Task: estimate the vdW-DF-C09 result for NaLaVO₄ (space group I4mm) (shear strain of +5.4% between the [001] and [100] directions).
Answer: density of states within about 0.2 eV of the Fermi level 0.494 states/eV per atom, spin polarisation near the Fermi level 86.23 % and largest spin moment on one atom 0.660 μB

Task: estimate the PBE+D3(BJ) result for TiVS2Se2 (space group P2/m).
Answer: mean distance from the V site to its 6 nearest neighbours 2.442 Å

Q: What does vdW-DF-cx give for MgZn₂O₃ (space group P3m1)?
A: The lowest optical phonon at the zone centre (negative if imaginary) is 75.18 cm⁻¹.

Task: estimate the HSE06@PBE result for BiSbSTe₂ (space group R3m).
Answer: calculated band gap 0.18 eV

Task: estimate the PBE result for cubic CsGeBr₃ (space group Pm3̄m).
Answer: electron effective mass 0.14 m_e

Task: estimate the PBEsol result for CaAl₂HfO₆ (space group R32).
Answer: lattice constant a 5.218 Å, lattice constant c 12.51 Å, density 6.222 g/cm³, mean distance to the nearest neighbour 1.935 Å, shortest distance from O to its first shell of neighbours 1.858 Å and longest distance from O to its first shell of neighbours 2.042 Å

Task: estimate the SCAN result for CoI₂ (space group P4/mmm) (remark: not the ground state; doubtful: it includes the strain energy of another functional's geometry).
Answer: formation energy 0.15 eV/atom
In the lab, CoI2 (P-3m1) shows a formation enthalpy of -88.7 kJ/mol (298 K).

Q: What does MACE-MPA-0 (machine-learned potential) give for Au₂PdSn (space group Fm3̄m) (remark: without LO-TO splitting)?
A: The highest zone-center phonon is 120 cm-1.